Calculations on F replacing O (FO) in Ag$_{2}$(NO$_{3}$)Br [Pnma, no. 62] (multiplicity 4, Wyckoff letter c, fractional position 0.29, 0.25, 0.71) with r²SCAN with HSE06 band edges (remark: By its imaginary polar vibration the perfect crystal would distort at 0 K, and these numbers are for the undistorted form) yield an acceptor ionization energy (0/-1) of 1.05 eV and a (0/-1) level's depth below the conduction band minimum of 2.07 eV.